Simulation summary

We ran r2SCAN meta-GGA on KNaH2S2 (Pm) and found that its calculated VBM–CBM gap is 3.64 eV. When a (110)-oriented slab of PdHg (≈11-Å-thick layer) is calculated with WC, the calculated VBM–CBM gap is 0.00 eV.